Calculations on ordered In0.875Ga0.125P [#216] with ensemble Monte Carlo (on r2SCAN's valleys corrected by HSE06) yield an electron v_avg from x = 0 to 50 nm under an applied field of 100 kV/cm of 4.18 10⁷ cm/s and an electron drift velocity at 100 kV/cm of 0.86 10⁷ cm/s.